First-principles data

According to DFT (PBEsol), Nb2WGe6 (space group C222) has a formation energy of -0.3 eV/atom.
According to r2SCAN meta-GGA, WMo2Ga (space group P4_2/mmc, #131) has a formation energy of -0.1 eV/atom.
At the RPA@r2SCAN level, ordered Ta1.5Nb1.5B4 (space group P-1, #2) shows a formation energy of -0.8 eV/atom.
According to r2SCAN meta-GGA, Fe3Al5 (space group P4/mmm, #123) has a formation energy of -0.2 eV/atom.
At the r2SCAN+rVV10 level, Mo2IrNiGe2 (space group P-4m2, #115) shows a formation energy of -0.1 eV/atom.
According to N12, Co3Ru3Ni2Cu6 (space group Amm2, #38) (remark: doubtful: it includes the strain energy of another functional's geometry) has a formation energy of 0.1 eV/atom.
At the vdW-DF-C09 level, ordered WSe1.25Te0.75 (space group P3m1, #156) (remark: doubtful: it includes the strain energy of another functional's geometry) shows a formation energy of -0.3 eV/atom.
According to r2SCAN+D3(BJ), Cd3S2Te (space group Fdd2) (remark: doubtful: it includes the strain energy of another functional's geometry) has a formation energy of -0.7 eV/atom.
At the WC level, LuCuSrSe3 (space group Cmcm, #63) shows a formation energy of -1.6 eV/atom.
According to SCAN+rVV10, MgZr6Sn (space group P-6m2, #187) has a formation energy of -0.2 eV/atom.
At the DFT (PBEsol) level, CaIrP (space group P213) shows a formation energy of -1.0 eV/atom.
At the r2SCAN meta-GGA level, Hf4Mn2Fe5Co (space group C2/m, #12) (remark: doubtful) shows a formation energy of -0.3 eV/atom.
According to HSE06 hybrid DFT, Pt4Co3NiGa4 (space group P-1, #2) (remark: doubtful: it includes the strain energy of another functional's geometry) has a formation energy of -0.6 eV/atom.
At the DFT (PBEsol) level, TiSe (space group P-6m2, #187) shows a formation energy of -1.3 eV/atom. As measured, TiSe (phase not stated) has a formation enthalpy of -222 kJ/mol (298.15 K, provisional value, uncertainty 42 kJ/mol, phase homogeneity range uncertain, calorimetry).
According to PET-OMAD-S (machine-learned potential), Pd8Zn3 (space group C2/m, #12) has a formation energy of -0.4 eV/atom.
At the HSE06+D3(BJ) level, AsP (space group C2/m, #12) (remark: doubtful: it includes the strain energy of another functional's geometry) shows a formation energy of 0.1 eV/atom.